amorphous InGaZnO4 of low density (4.75 g/cm³), In atom (bonded to 5 O at 2.06 to 2.37 Å), defect-free, quenched sample 6; HSE06 on r2SCAN geometries (remark: such values missed their lab check, which had only other elements; a learned potential made the glass); QCC C_Q for In-115: -182 MHz
silicon-doped HfO₂ in the polar Pca2_1 phase, Si on 6.25% of cation sites, (001) film, -3% biaxial strain, Hf₃₀Si₂O₆₄ SQS cell, homogeneous polarization switching via Pbcm with O crossing the cation planes; GGA-PBEsol (remark: not checked against measurements); polarisation switching barrier: 138.7 meV per formula unit; energy difference between the reversed and initial states at fixed dopant positions: 0.4 meV per formula unit; Psp (half the switching charge along c): 73.1 μC/cm²
B₄C (Cm), Na at an interstitial site (Naᵢ); r²SCAN (remark: this charge state isn't settled); shortest Na–B separation, defect charge -1: 2.00 Å
regular Al–O bond near the interface between amorphous Al₂O₃ and amorphous ZrO₂ on top of it, 1.0 Å into the amorphous Al2O3 from interface 1, total charge 0, reaction: among the atoms of Al-O + HF, a step that breaks Zr-F, Zr-F, O-Al, O-H and Al-O and forms O-H, Al-F and Al-F; r²SCAN (remark: one path at one site in one model; an end point may not be fully relaxed; not checked against measurements); reaction energy: -0.17 eV
GaN (P63mc), Se on N's site at the I1 stacking fault on (0001), charge +1; r²SCAN (remark: not checked against measurements); dopant segregation energy at the site closest to the fault plane, taken from the side of the polar fault with the lower dopant energy, negative values meaning segregation is favored: 0.019 eV; dopant segregation energy at the most favorable site near the fault, taken from the side of the polar fault with the lower dopant energy, negative values meaning segregation is favored: -0.031 eV
alpha-Si₃N₄ (P31c), Zn at an interstitial site (Znᵢ); DD-RSH-CAM (remark: a lower state may be missing; this method missed its lab check on levels); FWHM at 300 K of the luminescence from electron capture by a centre of charge +2: 0.68 eV
rutile MgF₂, N atom occupying a F lattice site (N_F); r²SCAN; shortest N–F separation, defect charge +2: 1.48 Å; nitrogen displacement from the lattice site in the +2 charge state: 1.56 Å
N on O's site in amorphous In-Ga-Zn oxide (In:Ga:Zn = 1:2:1), at an O site originally bonded to Ga at 1.84 Å, Ga at 1.93 Å, In at 2.10 Å, Zn at 2.30 Å; HSE (remark: a learned potential made the glass; not checked against measurements, and a related check on crystals missed; a single hole may be bound too weakly; one site in one model); (+/0) level's depth below the conduction band minimum: 0.47 eV; (0/-) level's depth below the conduction band minimum: 1.65 eV; (+/0) level relative to the valence band maximum: 2.20 eV; (0/-) level relative to the valence band maximum: 1.03 eV
Si₃N₄ on polar Al₀.₂₅Ga₀.₇₅N surfaces, N atom (bonded to 3 Si at 1.73 to 1.86 Å; 3.0 Å from the defect's centre; 3.9 Å into the amorphous Si3N4 from the interface at the N face (000-1) of Al0.25Ga0.75N) at an N vacancy (charge +3; 1.8 Å into the amorphous Si3N4 from the interface at the N face (000-1) of Al0.25Ga0.75N) in a stack; r2SCAN ΔSCF on HSE06 geometries (remark: atoms' shifts narrowly missed their lab check; one small model of the interface); XPS binding-energy shift of N 1s from the same atom's defect-free value: 1.36 eV
C at the Σ5 (210)[001] symmetric tilt grain boundary in fcc Ir, interstitial, 3.03 solute atoms per nm²; PBEsol+SOC + Landauer transport (remark: the same calculation in r2SCAN missed its lab check on pure metals' clean boundaries; may not be converged); excess specific resistance relative to the clean boundary: 0.057 fΩ m²; AR: 0.553 fΩ m²; average electron reflection coefficient: 52.0 %; area-normalized Landauer conductance: 0.9394 ×10¹⁵ S/m²
P21/c phase of ZrO₂, film constrained in plane to the (111) net of the polar phase, biaxially strained by +1%, in its own energetically favored orientation; r2SCAN+rVV10 (remark: not checked against measurements); shortest lattice parameter of the pseudocubic cell: 4.953 Å; pseudocubic lattice parameter bpc, with apc ≤ bpc ≤ cpc: 5.102 Å; longest pseudocubic lattice constant: 5.319 Å
Pd₂N (Pnnm); optB88-vdW//rev-vdW-DF2 (remark: not checked against measurements; counts from a falsely ferromagnetic state of an element; has imaginary modes); Gf at 200 °C vs. solid Pd and N₂ gas at 1 bar (harmonic): 0.654 eV per atom; Gf at 300 °C vs. solid Pd and N₂ gas at 1 bar (harmonic): 0.672 eV per atom; Gf at 400 °C vs. solid Pd and N₂ gas at 1 bar (harmonic): 0.688 eV per atom
Cu2O(100) with 5.6 bridging OH per nm² (a model of copper's native oxide), tricarbonyl(trimethylenemethane)ruthenium adsorbed on a full inhibitor layer of butanethiol (bound by BuSH + OH* → C4H9S* + H2O; 5.6 per nm²), less one molecule per cell,, 1.43 nm² cell; transition-state theory on HSE06-D3(BJ)//r2SCAN+rVV10 (remark: not checked against measurements; with estimated vibrations); log10 k_des (k_des in s⁻¹) for desorption of the intact molecule at 150 °C: 12.5
isolated neutral B–In atom pair, CM-frame energies, classical scattering off the repulsive wall of the lowest electronic state found; scalar-relativistic LDA (remark: not checked against measurements); diffusion cross section at 100 eV: 2.53 Å²; diffusion cross section at 300 eV: 1.43 Å²; diffusion cross section at 1000 eV: 0.668 Å²; diffusion cross section at 3000 eV: 0.284 Å²
hydroxyl-covered (0001) face of alpha-Al₂O₃ bearing 15.3 bridged OH groups per square nanometre, F atom (in F4Mo; bonded to Mo; accepting an H bond from O; one of 4 alike) of the adsorbed product of the step O-H* + O-MoF5* → (O)2MoF4* + HF (earlier: MoF6 binds at O-H and loses F as HF), adsorption density 0.73 nm⁻²; PBEsol ΔSCF on r2SCAN+rVV10 geometries (remark: its lab check passed, but had no case like this; the product may have lower forms); F 1s core ionization energy (relative to the vacuum level of the surface with no adsorbate, calibrated using one experimental peak): 688.23 eV
gaseous RhF(OH)⁻, triplet, anion of: fluoro(hydroxo)rhodium; ωB97X-D3(BJ); zero-point energy: 0.353 eV